Calculated properties

A pair of P atoms, each substituting for Cu, in Cu in Fm-3m, #225 (periodic simulation cell of 108 sites) was studied in PBEsol on rescaled r2SCAN geometries (remark: not checked against measurements; the two sharing one site, which wasn't tried, may be lower; only an order of magnitude, with no vibrational entropy), where its log₁₀ Keq for the pairing reaction X + Y ⇌ XY at 100 °C (dilute limit, concentrations normalized per host atom) equals 0.5 and its log₁₀ Keq for the pairing reaction X + Y ⇌ XY at 400 °C (dilute limit, concentrations normalized per host atom) equals 0.5.
Within PBEsol on rescaled r2SCAN geometries, the complex of an interstitial O atom and a substitutional P_Al defect in Al in Fm-3m, #225 (periodic simulation cell of 108 sites) (remark: not checked against measurements; takes r2SCAN's k-mesh correction, which is too large for this functional; only an order of magnitude, with no vibrational entropy) is found to have a log₁₀ Keq for the pairing reaction X + Y ⇌ XY at 100 °C (dilute limit, concentrations normalized per host atom) of 2.4 and a log₁₀ Keq for the pairing reaction X + Y ⇌ XY at 400 °C (dilute limit, concentrations normalized per host atom) of 1.9.